{"compound": "FeCaPH", "space_group": "P4/nmm", "method": "r²SCAN", "maximum local magnetic moment [μB]": 2.46, "μ_0M_s [T]": 0.00, "energy gain of the FM state over the most stable alternative spin configuration [meV per magnetic atom]": -213}
{"compound": "Ga15OsSi8Te8", "space_group": "C2", "method": "r2SCAN+rVV10", "remark": "the magnetic order is undecided", "maximum local magnetic moment [μB]": 0.35, "μ_0M_s [T]": 0.01, "unsigned degree of spin polarisation at EF [%]": 66, "energy gain of the FM state over the most stable alternative spin configuration [meV per magnetic atom]": 3}